r2SCAN gives ZnO in P3m1 (+1.2% uniaxial strain along [11-20]) a lattice parameter a of 3.225 Å, a c of 13.10 Å, a crystal density of 5.674 g cm⁻³, a mean nearest-neighbour distance of 1.977 Å, a min. O–1NN distance of 1.975 Å and a maximum distance from O to its first-shell neighbors of 1.980 Å. In the lab, unstrained ZnO (wurtzite, P63mc) shows a density of 5.675 g/cm³ (298 K, X-ray). PBEsol gives Mn4P3 in #12 a volume of 11.5 Å³/atom.